B7N7S8W4 (P-6) / HSE06 / calculated Eg^dir: 1.89 eV / calculated band gap with SOC: 1.45 eV
ordered MgIn0.5Ga0.5I3 (P21/m) / r2SCAN+rVV10 / compression modulus: 17 GPa